reaction CH3OH* → CH3* + OH* on Ru(0001) precovered with 1.3 (EtCp) per nm², 1.59 nm² cell by harmonic transition-state theory on r²SCAN+rVV10//rev-vdW-DF2 (remark: the same calculation in rev-vdW-DF2 missed its lab check on clean surfaces' barriers; only an estimate, as no saddle converged) -> base-10 logarithm of the forward reaction rate constant in s⁻¹ at 200 °C -0.3, base-10 logarithm of the forward reaction rate constant in s⁻¹ at 300 °C 2.0, base-10 logarithm of the forward reaction rate constant in s⁻¹ at 400 °C 3.6, log10 of the reverse rate constant in s⁻¹ at 300 °C, per site at unit coverages -7.1, log10 of the reactive sticking probability at 300 °C, assuming no blocking by the layer -7.4
reaction Mo(CH2CHCH2)Cp(CO)* → Mo(CH2CHCH2)(Cp)* + CO* on Mo(110) by harmonic transition-state theory on optB88-vdW//rev-vdW-DF2 (remark: the same calculation in rev-vdW-DF2 missed its lab check on barriers) -> base-10 logarithm of the forward reaction rate constant in s⁻¹ at 200 °C 4.7, base-10 logarithm of the forward reaction rate constant in s⁻¹ at 300 °C 6.1, base-10 logarithm of the forward reaction rate constant in s⁻¹ at 400 °C 7.1, log10 of the reverse rate constant in s⁻¹ at 300 °C, per site at unit coverages 7.7